compound & symmetry & system & theory & remark & result \\
\hline
monoclinic HfZrS2Se2 & Cm & isolated sheet, number of layers: 1 & r²SCAN & doubtful & ionization potential (IP) 6.01 eV \\
orthorhombic TaW & Cmmm & - & r²SCAN & - & unit-cell edge length a 3.231 Å; cell parameter along the b axis 4.619 Å; unit-cell parameter c 4.515 Å \\